Computed values

DFT (PBEsol) gives Mn₂Ni₃Cu (P4/mmm, no. 123) a net magnetization of 1.45 μB per atom.
r2SCAN meta-GGA gives Mn₄Co₈PbSb₃ (Pm3̄m, no. 221) a net magnetization of 1.44 μB per atom.
DFT (PBEsol) predicts that a (100) slab of FeNi₄ (about 7 Å thick ({211} on the underlying cubic axes)) has a net magnetization of 1.07 μB per atom.
r2SCAN meta-GGA gives the (100) face of europium hydride bromide (P4/nmm, no. 129) (4.1 Å film) a net magnetization of 2.33 μB per atom.